## CdSeSnTe [Pm, monoclinic]
DFT-LDA results
density of electronic states g(E) within roughly 0.2 eV on either side of the Fermi level: 0.140 states/eV per atom

## Al₂As₄Ga₃P [R3m, rhombohedral], +2% uniaxial strain along [0001]
GGA-PBE results
average lateral strain: -0.341 %

## O₅TiW [Amm2, orthorhombic], +2.4% biaxial strain in the (001) plane
r²SCAN results
distance from O to its farthest first-shell neighbor: 2.023 Å
out-of-plane strain ε_⊥ for the (001) orientation: -1.423 %

## SnSi2 [I4/mmm]
GGA-PBEsol results
average volume per atom: 18.7 Å^3/atom

## Al₄As₃P [Fmm2, orthorhombic]
MACE-MPA-0 (machine-learned potential) results
average volume per atom: 22.7 Å^3/atom

## Cu₁₂EuZn [Fm3̄c, cubic]
PBE+U results
heat of formation: -0.05 eV/atom

## Cu2O [Pn-3m], -1.5% uniaxial strain along [001]
PBE+D3(BJ) results
strain energy E_s: 0.187 meV per atom
σ_uniaxial (tensile > 0): -0.278 GPa

## Ni3PtSi4 [Pm]
GGA-PBE results
lattice parameter a: 5.257 Å
length of lattice vector b: 3.444 Å
c lattice constant: 5.756 Å
mass density: 7.705 g/cm3
mean nearest-neighbour distance: 2.321 Å
interaxial angle β in the conventional cell: 90.23 deg